DFT (r2SCAN) run on Ag-doped (112̄1)[11̄00] symmetric tilt GB in hcp Ru, solute replacing Ru at 3.2 Å from the GB plane, coverage of 1 atom per 0.84 nm² (remark: this method missed its lab check) finished: solute segregation energy, referenced to a substitutional site in bulk Ru (negative values favour segregation) = -0.11 eV